When the band of the symmetric C-H stretch of CH3 bonded to N (2 modes per cell) at the reacting site after the step O-H* + SiMe3(NMe2) → O-SiMe2(NMe2)* + CH4 on a-SiO2 terminated by OH at an areal density of 4.1 nm⁻² (supercell cross-section 1.5 nm²) is calculated with rev-vdW-DF2 (remark: not checked against measurements; one small patch, and a learned potential made the glass; the product may have lower forms), the IR intensity per cell from the dynamic dipole normal to the surface is 11 km/mol.
We ran ωB97X-D3(BJ) on the gas-phase abstraction Rh(cod)Cp + H → Rh(cyclo[CH2CH2CHCHCH2CHCHCH])Cp + H2 (cod: 1,5-cyclooctadiene) and found that its length of the reacting C–H bond in the first reactant is 1.10 Å, its Mayer bond order of the reacting C-H bond in the first reactant is 0.93, its atomic charge of Rh in the first reactant from Hirshfeld population analysis is 0.35 e and its Hirshfeld charge of the reaction-site C atom in the first reactant is -0.08 e.
When the bcc Mo(110) / MnP-type NiSi(010) junction (bottom layer named first, 12:3 surface-cell coincidence, residual strain ≤ 1%, close-packed rows at 22° to those of the preceding crystal) is calculated with PBEsol + Landauer transport (remark: the same calculation in r2SCAN missed its lab check on sharp joins of pure metals; an idealized interface), the resistance-area product is 1.84 fΩ m², the R̄ (incident from bottom Mo) is 73.3 %, the mean R for electrons entering the interface from the upper NiSi is 43.7 % and the specific Landauer conductance (per unit area) is 0.3180 ×10¹⁵ S/m².
We ran r²SCAN+rVV10 on the reaction Cl(g) → Cl(surface) on Cl-adsorbed Si(100) (θ = 6.8 Cl/nm², clean starting surface: p(2×2), buckled dimers) (1.18 nm^2 surface supercell) (remark: this method missed its lab check on metals) and found that its coverage-averaged reaction energy, 0 → this coverage is -4.16 eV.
We ran r2SCAN on interstitial O at the asymmetric 48.9° grain boundary (1 -4 0)/(-10 -2 7) (Σ51) in bcc Mo (site ranked 115 of 121 from the most stable by a learned potential, 0.81 solute atoms per nm²) and found that its shortest O–Mo interatomic distance is 2.02 Å, its Bader partial charge on the O solute is -1.26 e and its V_Voronoi(O solute) is 10.5 Å3.
We ran LAK on r²SCAN geometries on an O atom (bonded to 2 In, 1 Ga and 1 Zn at 1.98 to 2.25 Å) in amorphous-phase InGaZnO4 (quenched, defect-free, sample ID 4) (remark: such values missed their lab check; a learned potential made the glass; the sign means little, as η is near 1) and found that its C_Q (e²qQ/h) of ¹⁷O is 0.72 MHz.
We ran r²SCAN+rVV10 on SrTiO3 (perovskite, 4 f.u. cell, 1 Ba in place of Sr) ((110) film clamped to the lattice of SrRuO3, space group Pm) (remark: not checked against measurements; functionals give different space groups; for one orientation of the dopants) and found that its effective co-ordination number of strontium is 11.9, its max. Sr displacement from ideal site is 0.08 Å, its average Ti–ligand bond length is 1.951 Å, its length of the shortest bond to any titanium atom is 1.896 Å, its effective co-ordination number of titanium is 5.8 and its max. Ti displacement from ideal site is 0.10 Å.
We ran LC-ωPBE-D3(BJ)/SMD//B3LYP-D4 on the B-O bond-breaking reaction in wet etching of borosilicate glass (modeled as a B(OH)2-OSi(OH)3 cluster) by aqueous NH3 (3 extra explicit H2O, [etchant] = 1 M, associative alternative to the lowest pathway found) (remark: this method missed its lab check) and found that its largest free energy barrier at 25 °C measured from the reactants or any preceding minimum is 102.1 kJ/mol.
We ran CCSD(T)//ωB97X-D3(BJ) on the gas-phase ion-pair formation e⁻ + tBuBr → tBu⁺ + Br⁻ + e⁻ (parent molecule: tert-butyl bromide) (remark: not checked against measurements) and found that its minimum energy thermochemically required for the reaction at 0 K is 6.52 eV.
We ran HSE06 ΔSCF on r²SCAN+rVV10 geometries on an N atom (in Cl4H5HfN3Ta; bonded to 2 H and Hf; accepting an H bond from N) of the adsorbed product of the step Hf-N-H* + TaCl5 → Hf-N-TaCl4* + HCl (earlier: HfCl4 binds at N-H and loses Cl as HCl, then NH3 replaces the grafted group's Cl with NH2, releasing HCl (three times)) on Si3N4(0001) (β phase, NH2: 6.0 nm⁻², NH: 6.0 nm⁻²) (θ = 0.67 nm⁻²) (remark: not checked against measurements; the product may have lower forms) and found that its N 1s core-level shift with respect to N bound to 3 H atoms in gaseous NH3 is -4.53 eV.
We ran DD-r²SCAN on a complex of a F-on-N substitution and a Li-on-Ga substitution in wurtzite gallium nitride (lowest-energy configuration for each charge state) (remark: not checked against measurements) and found that its trap level Et − Ev (+/0) is 0.59 eV, its pressure derivative of the (+1/0) level position above the valence-band maximum is -12 meV/GPa and its linear pressure coefficient of E_CBM − ε(+1/0) is 49 meV/GPa.
When tricarbonyl(2,3-dimethylbutadiene)ruthenium adsorbed on hydroxylated α-Al2O3(0001), with 15.3 bridging OH per nm² (undissociated, 0.73 molecules/nm²) is calculated with r²SCAN+rVV10, the Bader charge on the adsorbate (net, positive for electron loss) is -0.01 e and the vacuum energy level shift on adsorption is 0.85 eV.
We ran transition-state theory on r²SCAN+rVV10 on a single Ge adatom on bare TiN(100) (remark: this method missed its lab check on barriers) and found that its single-path hopping rate in the most favorable direction at 25 °C is 0.0028 s⁻¹, its single-path hopping rate in the most favorable direction at 100 °C is 2.7 s⁻¹, its single-path hopping rate in the most favorable direction at 250 °C is 6800 s⁻¹ and its single-path hopping rate in the most favorable direction at 400 °C is 530000 s⁻¹.
When the reaction Sr* + F* + Si(CH3)3(OCH3)(g) → Sr(OCH3)* + SiF(CH3)3(g) at a top Sr atom (originally bonded to 7 F) on SrF2(111) (1.29 nm^2 surface supercell) is calculated with ωB97M-V//r²SCAN+rVV10 (remark: not checked against measurements), the ligand uptake energy (negative = exothermic) is 0.36 eV.
We ran PBEsol on HSE06 geometries on Cu on Hf's site in monoclinic HfO2 (P21/c) (charge -1, spin 1, about C1 symmetry, nucleus: Hf with 7 O at 2.04 to 2.24 Å, 3.08 Å from the atom with the most spin) (remark: hardly checked against measurements for such a metal; the ground state is unsure; the isotropic part lacks core polarization) and found that its Hf-177 isotropic HFCC is -4.33 MHz and its axial hyperfine constant b of hafnium-177 with A∥ = a + 2b is 0.28 MHz.
We ran ωB97X-D3(BJ) on gaseous GaMe(NH2)2⁺ (doublet, cation of: diamido(methyl)gallium) and found that its lowest Hirshfeld spin population of any NH2 ligand is 0.06 and its highest Hirshfeld fragment spin population among the amido ligands is 0.92.